Simulation summary

With DFT (r2SCAN), we obtain for Li4Cd2SnGeS8 (space group Pm, No. 6) (remark: doubtful: it includes the strain energy of another functional's geometry) a formation energy referenced to the Pmn21 phases of Li2CdSnS4 and Li2CdGeS4 of 2.190 meV atom⁻¹.